crystal & symmetry & case & functional & remark & result \\
\hline
NbLaSrBaO$_6$ & Cm, no. 8 & - & PBEsol & doubtful & hole mass (harmonic mean over directions) 3.169 m_e \\
Zr$_2$Y$_2$Se$_7$ & C2/m, no. 12 & - & r2SCAN & - & hole mass (harmonic mean over directions) 0.569 m_e \\
Ni$_2$Sc$_2$O$_7$ & Fd$\bar{3}$m, no. 227 & - & r2SCAN & - & hole mass (harmonic mean over directions) 1.412 m_e \\
β-trilithium tantalate & C2/c, no. 15 & under an applied pressure of 5 GPa & r2SCAN & doubtful & hole mass (harmonic mean over directions) 1.805 m_e \\
GaCs$_2$H$_4$F & P4/mmm, no. 123 & - & r2SCAN & - & hole mass (harmonic mean over directions) 0.815 m_e; median energy of the optical transitions 8.649 eV \\
GaCuSTe & Cc, no. 9 & - & EV93 & - & hole mass (harmonic mean over directions) 0.316 m_e \\
C2H12N12O4 & C2/c & at 3 GPa & LDA & doubtful & hole mass (harmonic mean over directions) 7.869 m_e \\